Computed values

Compound; Space group; Method; Formation energy [eV atom⁻¹]
LiMo3N4; No. 57; r2SCAN; -0.73
SrMg2Si2O7; No. 15; r2SCAN; -3.13
HfBeB; P-6m2; r2SCAN; -0.66
HfTiSn2O6; No. 146; r2SCAN; -2.63
BaTaO3; Pm-3m; r2SCAN; -3.14
PrAu2Al3; No. 191; r2SCAN; -0.69
AgInS2; Fd-3m; HSE06; -0.46
L-SbOF; Pnma; r2SCAN; -1.91
SrCaVMoO6; No. 15; r2SCAN; -2.84
Ag2NiMnO4; P2/m; r2SCAN+U; -1.16
La4LuBiV6O24; C2; r2SCAN; -3.06
Cs4Hg3Zn3Ge2Se12; No. 5; r2SCAN; -0.81